DFT results

- (101) surface of α-cristobalite SiO2 with a single-silanol density of 4.9 nm⁻², N atom (in C6H19N3Sb; bonded to H, 2 C and Sb) of reacted Sb(NMe2)3 (turned into C6H19N3Sb (with H from the slab, on O)), surface coverage 0.61 nm⁻²: r2SCAN ΔSCF on r2SCAN+rVV10 geometries (remark: its lab check passed, but had no case like this; other products may be lower; less sure, as electrons probably drifted into a level that the hole pulls down) N 1s core-electron binding energy (CEBE) from the adsorbate-free substrate's vacuum level on a scale anchored to one measured line 405.82 eV
- β-Si3N4 (0001) facet functionalized with NH2 at 6.0/nm² and NH at 6.0/nm², N atom (in F4H2MoN; bonded to 2 H and Mo) of the adsorbed product of the step N-MoF5* + NH3 → N-MoF4(NH2)* + HF (earlier: MoF6 binds at N-H and loses F as HF), surface coverage 0.67 nm⁻²: HSE06 ΔSCF on r2SCAN+rVV10 geometries (remark: its lab check passed, but had no case like this; the product may have lower forms; less sure, as electrons probably drifted into a level that the hole pulls down) N 1s core-electron binding energy (CEBE) from the adsorbate-free substrate's vacuum level on a scale anchored to one measured line 402.00 eV, XPS chemical shift of N 1s from the substrate component 1.56 eV